Simulation summary

PBEsol run on Bi₂PbSe₄, two-dimensional (2D) nanosheet, in-plane uniaxial ε = +1%, ⊥ shortest lattice translation finished: effective mass of electrons = 0.11 mₑ
PBE run on tetragonal LaNbO₄, (001) biaxial strain, ε = +1% finished: effective mass of electrons = 3.34 mₑ
PBEsol run on O₆Pb₂TiZr (Pmm2, orthorhombic) (remark: doubtful) finished: effective mass of electrons = 1.00 mₑ
PBE run on TiSiO4 (I-4), +1% biaxial strain in the (110) plane (remark: doubtful: differences from other cells or methods may come from unequal k-meshes, smearings or other settings) finished: effective mass of electrons = 4.12 mₑ
r2SCAN+D3(BJ) run on Al₂SSe (R3m, rhombohedral), in the unit cell of Ga₂SeS finished: effective mass of electrons = 0.46 mₑ
LDA (VWN) run on BaO₃Ti (Pm3̄m, cubic), in the unit cell of PbTiO₃ finished: effective mass of electrons = 0.54 mₑ; vs observed: unstrained BaO3Ti (P4mm): electron mass 6.5 m_e
r2SCAN run on Ge₃O₈Si (Cmmm, orthorhombic), (100) biaxial strain, ε = +1.5% finished: effective mass of electrons = 0.29 mₑ
r2SCAN run on LiNa₃S₄Zn₂ (Imm2, orthorhombic) finished: effective mass of electrons = 0.26 mₑ
PBEsol run on rhombohedral double perovskite Ba₂BiO₆Ta, +2% [0001] uniaxial strain finished: effective mass of electrons = 0.48 mₑ
r2SCAN run on SeTe₅Zn₆ (P3m1, trigonal), uniaxial [11̄00] strain of +2%, laterally clamped finished: effective mass of electrons = 0.16 mₑ
rSCAN run on CsRbTiBr3I3 (C2) (remark: doubtful) finished: effective mass of electrons = 1.54 mₑ
GFN1-xTB (tight binding) run on WMo3S4Se4 (P3m1), -2% biaxial strain in the (0001) plane (remark: doubtful: it relaxed to a cell whose proportions differ from the given one's by over 8%) finished: effective mass of electrons = 1.13 mₑ
r2SCAN+D3(BJ) run on PtS₄Ti (P2/m, monoclinic) (remark: doubtful) finished: effective mass of electrons = 1.44 mₑ
PBEsol run on BaCaHf₂O₆ (Amm2, orthorhombic) finished: effective mass of electrons = 0.65 mₑ
r2SCAN run on Au₂ClI₅Rb₂ (Cm, monoclinic), (100) biaxial strain, ε = -2% (remark: doubtful: the result may have an error that comes from the set-up or the analysis) finished: effective mass of electrons = 0.18 mₑ
PBEsol run on HfO₆Pb₂Sn (Pmm2, orthorhombic) finished: effective mass of electrons = 0.43 mₑ